First-principles data

Within r²SCAN+rVV10, Sb-substituted Pbca HfO2 (antipolar orthorhombic), Sb/(all cations) = 18.8%, compensating O vacancy site fraction = 4.69% (stress-free, Hf26Sb6O61 SQS supercell, one configuration) (remark: a more distorted form of the stress-free antipolar phase is lower) is found to have a mean Bader charge of Sb of 1.99 e, a mean Bader charge of Hf of 2.72 e and a mean Bader charge of O of -1.36 e.

Within r²SCAN+rVV10, Sb-substituted Pbca ZrO2 (antipolar orthorhombic), Sb/(all cations) = 12.5%, compensating O vacancy site fraction = 3.12% (stress-free, Zr28Sb4O62 SQS supercell, one configuration) is found to have a mean Bader charge of Sb of 2.01 e, a mean Bader charge of Zr of 2.68 e and a mean Bader charge of O of -1.34 e.

Sb-doped, O-deficient tetragonal Hf0.5Zr0.5O2 (P42/nmc) with Sb on 18.8% of cation sites and compensating vacancies on 4.69% of O sites (stress-free, Hf13Zr13Sb6O61 SQS supercell, one configuration) was studied in r²SCAN+rVV10 (remark: the tetragonal cell is distorted, and is tetragonal only on average), where its mean Bader charge of Sb equals 2.02 e, its mean Bader charge of Hf equals 2.73 e, its mean Bader charge of Zr equals 2.69 e and its mean Bader charge of O equals -1.35 e.